Computed values

* gas-phase ligand exchange Rh(hfac)(CO)2 + SiH(CH3)3 → RhH(CO)2 + Si(CH3)3(OC(CF3)(CHC(CF3)(O))), hfac: hexafluoroacetylacetonate: ωB97X-D3(BJ) Rh-O distance (reacting bond in the first reactant) 2.05 Å, Rh-O Mayer bond order (reacting bond in the first reactant) 0.74, Hirshfeld charge on the Rh in the first reactant 0.25 e, Si-H distance (reacting bond in the second reactant) 1.49 Å, Si-H Mayer bond order (reacting bond in the second reactant) 0.94, Hirshfeld charge on the Si in the second reactant 0.36 e